{"compound": "the reaction TiF4* → TiF3* + F* on Si/Ti-terminated Ti5Si3(0001)", "method": "rev-vdW-DF2", "remark": "this method missed its lab check; the program warned about an electronic state; the saddle has no imaginary mode on a rigid slab", "E_TS − E_IS, with the adsorbed reactant as initial state [eV]": 0.01}
{"compound": "reaction Co(acac)2* → Co(acac)* + acac* on Si-terminated CoSi2(111) precovered with 6.1 Co per nm²", "system": "1.49 nm² cell, acac: acetylacetonate", "method": "optB88-vdW//rev-vdW-DF2", "remark": "the same calculation in rev-vdW-DF2 missed its lab check on clean surfaces' barriers; the barrier may be too high, as the path starts above the reactants' lowest state", "E_TS − E_IS, with the adsorbed reactant as initial state [eV]": 0.89, "transition-state energy relative to the gas-phase reactant [eV]": -2.42, "TS energy shift, covered minus clean surface, gas-referenced [eV]": -1.08}
{"compound": "the reaction RhCl(PF3)2* → RhCl(PF3)* + PF3* on Rh(211) precovered with 7.9 CH3 per nm²", "system": "1.78 nm² cell", "method": "optB88-vdW//rev-vdW-DF2", "remark": "the same calculation in rev-vdW-DF2 missed its lab check on clean surfaces' barriers; the layer rearranges into a higher form than its reference, and a lower one may exist; a pose with a barely broken bond is lower; an adsorbed state may be short-lived; the search may have missed a lower arrangement of the layer; only an estimate, as no saddle converged", "E_TS − E_IS, with the adsorbed reactant as initial state [eV]": 0.08}
{"compound": "reaction N2* → 2 N* on Al/Cu-terminated η2-CuAl(001) (axes b < c < a)", "method": "RPBE//rev-vdW-DF2", "remark": "the reactant is unbound in this method, so this means little", "E_TS − E_IS, with the adsorbed reactant as initial state [eV]": 2.10}